[PBEsol] Ba4N2S [Fd-3m]: softest optical mode frequency at q = 0 (negative if unstable) = 33.23 cm-1
[r2SCAN] U2Ni3Al [P6_3/mmc] (remark: doubtful): average volume per atom = 15.1 A^3/atom
[PET-OMat-S (machine-learned potential)] CoPt4Zn [P4/mmm]: K0 = 201 GPa
[PBEsol] Ti2Mo2C3 [R-3m]: enthalpy of formation = -0.40 eV/atom
[PBEsol] CdSe [P63/mmc]: D(E) averaged from about 0.2 eV below to about 0.2 eV above EF = 0.056 states/eV per atom, Voigt–Reuss–Hill shear modulus = 13.26 GPa, isotropic Young's modulus in the Voigt–Reuss–Hill (VRH) scheme = 37.44 GPa, single-crystal elastic constant C11 = 92.30 GPa, single-crystal elastic constant C12 = 60.63 GPa, single-crystal elastic constant C13 = 54.02 GPa [measured: CdSe (P63mc): shear modulus 15 GPa (polycrystal, 298 K), Young's modulus 41 GPa (polycrystal, 298 K)]
[r2SCAN] ZrNi2Cd3 [P6/mmm]: mass density = 8.464 g/cm³, mean distance to the closest neighbouring atom = 2.724 Å, unit-cell parameter a = 5.361 Å, lattice parameter c = 4.302 Å, avg. NN distance at the Cd site (8 neighbors) = 2.665 Å
[optB88-vdW] C9H11ClN2O [P-1], at 1 GPa (remark: doubtful): hole effective mass (harmonic mean over directions) = 1.768 m_0
[rSCAN] TaWS4 [P-6m2]: D(E) averaged from about 0.2 eV below to about 0.2 eV above EF = 0.399 states/eV per atom
[r2SCAN] RaAs2O6 [P-31m]: hole effective mass (harmonic mean over directions) = 2.233 m_0
[HSE12s] Ti3PtS8 [R-3m]: computed energy band gap = 0.86 eV
[HSEsol] W7Co6 [R-3m], +2.4% biaxial strain in the (10-10) plane: D(E) averaged from about 0.4 eV below to about 0.4 eV above EF = 0.518 states/eV per atom
[EV93] C10H10Br2N2 [P-1], external pressure of 3 GPa: hole effective mass (harmonic mean over directions) = 2.729 m_0
[r2SCAN] LiFeSe2 [P6_3mc]: max. atomic spin moment ms = 1.164 Bohr magnetons
[r2SCAN] TaNb2Mo8 [C2/m]: d_min(Nb–first shell) = 2.753 Å, maximum first-shell bond length around niobium = 3.188 Å
[MACE-MPA-0 (machine-learned potential)] Zr2InB [R-3m]: softest optical mode frequency at q = 0 (negative if unstable) = 67.22 cm-1
[PBEsol] SrCaMg4Cu4 [P-1]: mass density = 3.688 g/cm³, mean distance to the closest neighbouring atom = 2.650 Å, unit-cell parameter a = 5.649 Å, unit-cell parameter b = 6.590 Å, lattice parameter c = 6.596 Å, avg. NN distance at the Sr site (6 neighbors) = 3.100 Å
[PET-OMAD-S (machine-learned potential)] In4As3PS4 [Cm]: enthalpy of formation = -0.34 eV/atom
[WC] AuSnAs [C2] (remark: doubtful: it includes the strain energy of another functional's geometry): enthalpy of formation = -0.08 eV/atom
[HSEsol+SOC] La2Sc2HfZrPt4 [C222], under +6.75% shear between [100] and [001]: D(E) averaged from about 0.2 eV below to about 0.2 eV above EF = 0.777 states/eV per atom
[r2SCAN] TaAs (tantalum monoarsenide) [P6_3/mmc]: D(E) averaged from about 0.2 eV below to about 0.2 eV above EF = 0.519 states/eV per atom, Fermi velocity averaged over the Fermi surface = 4.914 10⁵ m/s
[PBE0@PBE] TeCl4 (tellurium(IV) chloride) [I4_1/amd]: computed Eg^dir = 4.692 eV
[r2SCAN] TiSi4C4Sn [Cm]: mass density = 3.951 g/cm³, mean distance to the closest neighbouring atom = 1.911 Å, unit-cell parameter a = 10.41 Å, unit-cell parameter b = 3.141 Å, lattice parameter c = 8.781 Å, lattice angle β of the conventional cell = 106.9 deg
[LDA] Hg2Cd3S4Se [I-4m2] (remark: doubtful: the gap is so narrow that the bands may be inverted): CBM effective mass = 0.03 m_0
[SevenNet-0+D3(BJ) (machine-learned potential)] Ca3PClBr2 [P4/mmm]: K0 = 46 GPa